First-principles data

[r2SCAN-D4/SMD//B3LYP-D4 with 12 explicit outer waters] aqueous half-reaction [VO2Cl(H2O)3] + H⁺ + e⁻ ⇌ [VOCl(OH)(H2O)2] + H2O (remark: the method's mean absolute error on like measurements is 0.30 V): standard potential E° vs. SHE = 0.68 V
[r2SCAN+rVV10 on rev-vdW-DF2 geometries] α-cristobalite SiO2(101) with 4.9 single silanols per nm², ordered monolayer of the silanetriol C11H26O4Si (O-H* + R-Si(OH)3 → O-Si(OH)2R* + H2O, R = 11-hydroxyundecyl), 2.45 molecules per nm², 1 per cell (remark: this kind of calculation missed its lab check; such changes were mostly too negative; the silanes aren't cross-linked): work function change upon coating (vacuum level shift, no band bending) = -0.61 eV